Simulation summary

At the r²SCAN+rVV10 level, the etch step ClF3(g) → ClF (on 1 N) + 2 F (each on 1 Al) (ClF3 breaking its Cl-F bond) on bare AlN(10-10) (0.93 nm² cell) (remark: charges from the smooth valence density) shows a total Bader charge of the atoms that came from the gas (with the products adsorbed) of -1.69 e.
At the r²SCAN+rVV10 level, the etch step PF3(g) → F (on 1 Zr) + PF2 (on 1 O and 2 Zr) (PF3 breaking its P-F bond) on bare monoclinic ZrO2(-111) (1.33 nm² cell) (remark: charges from the smooth valence density) shows a total Bader charge of the atoms that came from the gas (with the products adsorbed) of -0.02 e.
At the r²SCAN+rVV10 level, the etch step COF2(g) → COF (on 1 Ga and 1 O) + F (on 2 Zn) (COF2 breaking its C-F bond) on bare a-InGaZnO<sub>4</sub> (cell area 1.16 nm²) (remark: one patch of a glass that a learned potential made; charges from the smooth valence density) shows a total Bader charge of the atoms that came from the gas (with the products adsorbed) of -0.20 e.
According to r²SCAN+rVV10, the etch step (*N)2(*NH)Si(OH) + HCl(g) → (*N)(*NH)SiCl(OH) + *NH (HCl breaking the Si-N back bond (to *N)) on β-Si3N4(0001) with 6.0 OH and 6.0 NH per nm² (1.50 nm² cell) (remark: the surface is metastable, as it has a lower form; charges from the smooth valence density) has a total Bader charge of the atoms that came from the gas (with the products adsorbed) of -0.29 e.
At the r²SCAN+rVV10 level, the etch step (*O)3Si(CH3) + H2O(g) → (*O)2Si(CH3)(OH) + *OH (H2O breaking the Si-O back bond) on α-cristobalite SiO<sub>2</sub>(101) surface with 4.9 single silanols/nm² (cell area 1.63 nm²) (remark: charges from the smooth valence density) shows a total Bader charge of the atoms that came from the gas (at the transition state) of -0.08 e and a total Bader charge of the atoms that came from the gas (with the products adsorbed) of -0.11 e.
According to r²SCAN+rVV10, the reaction HfCl4 → HfCl3* + Cl* (dissociative adsorption) on bare a-Al<sub>2</sub>O<sub>3</sub> (cell area 1.11 nm²) (remark: one patch of a glass that a learned potential made; charges from the smooth valence density) has a total Bader charge of the atoms that came from the gas (at the transition state) of -0.22 e and a total Bader charge of the atoms that came from the gas (with the products adsorbed) of -0.29 e.